{"formula": "intermetallic LiBi", "sg": "#221", "xc": "PBEsol", "density of states within about 0.2 eV of the Fermi level [states/eV per atom]": 0.340, "mean Fermi velocity [10⁵ m/s]": 14.27}
{"formula": "Rb2KIn3Sb2", "sg": "R-3m", "xc": "r2SCAN", "volume [Å³ per atom]": 35}